{"formula": "reaction Ir(cod)(Cp)* → Ir(cyclo[CCH2CH2CHCHCH2CH2CH])(Cp)* + H* on Ir(211) precovered with 5.5 H per nm²", "case": "1.82 nm² cell, cod: 1,5-cyclooctadiene", "xc": "harmonic transition-state theory on r2SCAN+rVV10//rev-vdW-DF2", "remark": "the same calculation in rev-vdW-DF2 missed its lab check on clean surfaces' barriers; an adsorbate's ring lies on the surface, and has nearly left its metal; the barrier may be far too high, as the path may not begin at the reactant's lowest pose; may be too fast, as any rise to the separated fragments isn't counted", "log₁₀ of the forward rate constant kf (s⁻¹) at 200 °C": 7.5, "log₁₀ of the forward rate constant kf (s⁻¹) at 300 °C": 8.4, "log₁₀ of the forward rate constant kf (s⁻¹) at 400 °C": 9.0}